HSE06 ΔSCF on r2SCAN+rVV10 geometries predicts that a surface Ga atom (bonded to 5 O, and to O of the adsorbate; 1.7 Å below the adsorbate-free surface's top heavy atom) beside the adsorbed product of the step O-ZnEt* + H2O → O-Zn(OH)* + C2H6 (earlier: ZnEt2 binds at O-H and loses Et as C2H6) on (010) β-Ga$_2$O$_3$ hydroxylated to 5.8 bridging and 5.8 terminal OH/nm² (adsorbed at an areal density of 0.73/nm²) (remark: its lab check passed, but had no case like this; the product may have lower forms) has a Ga 2p3/2 binding energy shift relative to the substrate peak of 0.08 eV.
PBEsol ΔSCF on r2SCAN+rVV10 geometries gives a surface Ga atom (bonded to 3 N, and to N of the adsorbate; level with the adsorbate-free surface's top heavy atom) beside intact adsorbed NH3 on bare GaN(10-10) (coverage 1.01 per nm²) (remark: its lab check passed, but had no case like this) a Ga 2p3/2 binding energy shift relative to the substrate peak of 0.35 eV.